Calculated properties

Sn3Ru2Ti3 (space group P-62m) by TM (remark: doubtful: it includes the strain energy of another functional's geometry) -> formation energy from the elements -0.5 eV per atom
Pt4La3Ge2 (space group C2/m) by MACE-MPA-0 (machine-learned potential) -> formation energy from the elements -1.1 eV per atom
Al2Ga4SeS5 (space group Cm) by r2SCAN+D3(BJ) -> formation energy from the elements -0.9 eV per atom
AlIn3Pd4 (space group P4/mmm) by PBEsol -> formation energy from the elements -0.6 eV per atom
Pt3TeS2Se3 (space group Cm), two-dimensional structure, 1L by BEEF-vdW (remark: doubtful: it includes the strain energy of another functional's geometry) -> formation energy from the elements -0.3 eV per atom
YFeIrSi2 (space group I-4m2) by SevenNet-l3i5 (machine-learned potential) -> formation energy from the elements -0.9 eV per atom
V2Se (space group P4/nmm) by rVV10 -> formation energy from the elements -0.4 eV per atom
Zr2HfBa2O8 (space group C2/m) by PBEsol -> formation energy from the elements -3.4 eV per atom
InMoO4 (space group Cmmm) by r2SCAN+rVV10 -> formation energy from the elements -2.0 eV per atom
Ni4Sr2SiGe (space group P21/m) by r²SCAN -> formation energy from the elements -0.5 eV per atom
Hf3S4Te2 (space group C2/m), two-dimensional structure, 1L by r2SCAN+SOC (remark: doubtful: it includes the strain energy of another functional's geometry) -> formation energy from the elements -1.5 eV per atom
TaZn2N3 (space group Cmc21) by HSE06 -> formation energy from the elements -0.6 eV per atom
Ta3Zr2Ge4 (space group P21/c) by r²SCAN -> formation energy from the elements -0.7 eV per atom
In2ZrHf3Mg2 (space group Fmmm) by HSE06 -> formation energy from the elements -0.1 eV per atom
Sr8TeSe5 (space group C2/m) by PET-OMAD-S (machine-learned potential) -> formation energy from the elements -1.7 eV per atom
Hf3Si (space group I-4) by HSE06 (remark: doubtful: it includes the strain energy of another functional's geometry) -> formation energy from the elements -0.5 eV per atom
GaSBr (space group Pmn21) by PBEsol+D3(BJ) (remark: doubtful: it includes the strain energy of another functional's geometry) -> formation energy from the elements -0.9 eV per atom
CoCuIn3 (space group P3m1) by SevenNet-0 (machine-learned potential) -> formation energy from the elements 0.0 eV per atom
NiNb2S6 (space group C2/m), sheet, 1 layer by r2SCAN+rVV10 -> formation energy from the elements -1.0 eV per atom
In4SrBaO8 (space group Pm) by r²SCAN -> formation energy from the elements -2.2 eV per atom
Ta2NbSiC4 (space group P3m1) by PBEsol -> formation energy from the elements 0.1 eV per atom
GaCd2AuO4 (space group Aem2) by PBEsol -> formation energy from the elements -0.9 eV per atom
InPdZr6 (space group I4/mmm) by PBEsol -> formation energy from the elements -0.3 eV per atom
SrScAgTe3 (space group Cmcm) by AM05 -> formation energy from the elements -1.1 eV per atom